Formula, Symmetry, Functional, Remark, Result
ScNiCu, Cmcm, r²SCAN, "metallic, and in good metals electrons carry most of the heat", "κe (Wiedemann–Franz, 300 K) 36 W m⁻¹ K⁻¹; K/G 2.81; longitudinal sound velocity 5.40 km s⁻¹; transverse elastic wave velocity vt 2.65 km s⁻¹; mean sound velocity vm 2.98 km s⁻¹; T_Debye 364 K; glass limit of κ_lat 1.0 W m⁻¹ K⁻¹"
CsBiO₃, R3̄, r²SCAN, -, electron effective mass 0.53 mₑ
BaSrAg, I4mm, r²SCAN, -, Ba 5d projected DOS at the Fermi level (states/eV per Ba atom) 1.01; Sr 4d projected DOS at the Fermi level (states/eV per Sr atom) 0.76; Ag 4d projected DOS at the Fermi level (states/eV per Ag atom) 0.030
La₄PS₃, I4/mmm, r2SCAN+rVV10, -, La–P nearest-neighbor distance 2.92 Å; La–S nearest-neighbor distance 2.95 Å
Sc₂Rh₂GaAl₃, Cm, r²SCAN, -, width of the hyperbolic region 0.00 eV; average interband ε₂ between 800 and 2500 nm 34
Ra₂CePdO₆, Fm3̄m, r²SCAN, -, electron effective mass 7.40 mₑ
AgAmBr₆, C2/m, r2SCAN+rVV10, -, electron effective mass 9.90 mₑ
C₆H₆CuIN₂O, P2₁/c, r2SCAN+rVV10, -, band gap pressure coefficient -37.7 meV/GPa; computed dE_g/d ln V 0.64 eV; computed hydrostatic deformation potential of the lowest direct gap (dE/d ln V) 0.65 eV; bulk modulus (K) 17.1 GPa
Y₂AgAu₃Al₄, P4̄m2, r²SCAN, -, atomic volume 19.5 Å³ per atom
SrLaPt₂, Amm2, r²SCAN, "metallic, and in good metals electrons carry most of the heat", K/G 2.67; longitudinal sound velocity 3.21 km s⁻¹; transverse elastic wave velocity vt 1.60 km s⁻¹; mean sound velocity vm 1.80 km s⁻¹; T_Debye 182 K; glass limit of κ_lat 0.41 W m⁻¹ K⁻¹
PdZnAl₄, I4₁/amd, r²SCAN, -, computed E_gap 0.00 eV
VMn5Co6, Cmmm, r²SCAN, -, formation energy per atom -0.19 eV atom⁻¹